Simulation summary

crystal & symmetry & system & functional & remark & calculated E_g [eV] \\
\hline
wurtzite InBi(11-20) surface & - & 4.7 Å slab & WC & - & 1.22 \\
YTlGeBr6 & - & (11-20) film, about 14 Å thick (on the ordered crystal's own axes), with I for the outermost Br & PBEsol & - & 3.01 \\
Pd3In & P63/mmc & (10-10) surface, 9.8 Å film & HSE06 & - & 0.00 \\
Zr2TiVC4 & R3m & (11-20) surface, 7.9 Å film & HSE06 & - & 0.00 \\
Zr4Ag & I4/mmm & (101) surface, 9.4 Å film & HISS & - & 0.00 \\
Ba8Pt3Pd2 & C2/m & (110) surface, 22.9 Å film & HSE06 & - & 0.00 \\
Nb4SnC2S(11-20) surface & P-6m2 & 8.1 Å slab & HSE06 & - & 0.00 \\
intermetallic La2Pt2Mg & P4/mbm & - & HSE06 & - & 0.00 \\
Fr6H2BrF3 & Cm & - & DD-r²SCANH+SOC & - & 5.15 \\
intermetallic HfTiMoNi & P4mm & - & vdW-DF-C09 & - & 0.00 \\
Mg6Zn2S3O2SeTe2 & Pmm2 & - & PBEsol & - & 0.00 \\
hafnium rhodium sulfide (Hf3RhS6) & R-3 & - & r2SCAN & - & 0.00 \\
SrPd2Al & R-3m & - & PBEsol & - & 0.00 \\
intermetallic BaPtZn(11-20) surface & P63/mmc & 4.4 Å slab & optPBE-vdW & - & 0.00 \\
SnSiS2Se2 & P1 & - & rev-vdW-DF2 & doubtful: the gap is so narrow that the bands may be crossed or inverted & 0.08 \\
CaS2O6 & R3 & - & r²SCAN+D3(BJ) & - & 6.24 \\